{"compound": "LuPtSi", "space_group": "Pnma", "method": "DFT (PBEsol)", "ρ [g/cm^3]": 12.66, "average nearest-neighbor distance ⟨dNN⟩ [Å]": 2.609, "a-axis lattice constant [Å]": 6.770, "unit-cell parameter b [Å]": 4.212, "unit-cell parameter c [Å]": 7.328, "mean distance d_avg of the 15 nearest atoms from the Lu site [Å]": 3.113}
{"compound": "tetragonal GaMoZn2", "space_group": "P4/mmm, no. 123", "method": "r2SCAN meta-GGA", "ρ [g/cm^3]": 8.626, "average nearest-neighbor distance ⟨dNN⟩ [Å]": 2.667, "a-axis lattice constant [Å]": 3.772, "unit-cell parameter c [Å]": 4.012, "mean distance d_avg of the 12 nearest atoms from the Mo site [Å]": 2.724}